crystal & symmetry & case & functional & remark & result \\
\hline
Rb$_2$MoO$_2$S$_2$ & C2/c & (001) surface, 4.2-Å-thick slab & r²SCAN+SOC & - & surface energy 0.16 J/m2 \\
Pd$_3$AsSe & C2/m & (001) surface, 12.8-Å-thick slab & OFR2 & - & work function 4.86 eV \\
CsLaTe$_2$ & R$\bar{3}$m & (11$\bar{2}$0) surface, 11.7-Å-thick slab & DFT (PBEsol) & - & surface energy 0.45 J/m2 \\
Mo3ReS4Se4 & P3m1 & I at the Se position (site 3 of 4), site fraction 1/12 & r²SCAN+D3(BJ) & - & density of states within about 0.4 eV of the Fermi level 0.451 states/eV per atom \\
ordered Sr$_{0.75}$Ca$_{0.25}$Rh$_2$ & Cm & neutral Sr vacancy (next to 12 Rh and 4 Sr), periodic cell with 36 atoms & HSE12s & doubtful: the average over energy may be far from the value at the Fermi level itself, and can even change the other way & density of states within about 0.4 eV of the Fermi level 0.559 states/eV per atom \\
Ti$_5$Te & Cmmm & (100) surface, 6.0-Å-thick slab & hybrid DFT (HSE06) & doubtful: it includes the strain energy of another functional's geometry & surface energy 1.59 J/m2 \\
ordered Na$_{0.8}$Li$_{0.2}$I & Immm & (010) surface, 12.7-Å-thick slab & hybrid DFT (HSE06) & - & surface energy 0.08 J/m2 \\
Ti$_3$Nb$_2$C$_4$ & C2/m & (001) surface, 6.5-Å-thick slab & hybrid DFT (HSE06) & - & density of states within about 0.2 eV of the Fermi level 0.571 states/eV per atom \\
L12 Ag$_3$In & - & Cu atom occupying an In lattice site, 1 out of 8 & DFT (PBEsol) & doubtful & substitution energy 0.47 eV \\
Au$_7$Ag$_3$ & P$\bar{1}$ & neutral Au vacancy (site 2 of 4), periodic cell with 30 atoms & optB88-vdW & doubtful & density of states within about 0.4 eV of the Fermi level 0.255 states/eV per atom \\
TiAu$_2$Al & Fm$\bar{3}$m & (110) surface, 4.5-Å-thick slab & hybrid DFT (HSE06) & doubtful: it includes the strain energy of another functional's geometry & surface energy 1.31 J/m2 \\
CoNi$_7$Si$_2$Ge$_2$ & Pm & Al atom occupying a Ni lattice site (next to 1 Co, 1 Ge, 7 Ni and 4 Si), 1 out of 14 & PBEsol+DMFT & - & largest lasting moment of a d shell in the paramagnet 0.164 μB; largest instantaneous moment of a d shell 1.374 μB \\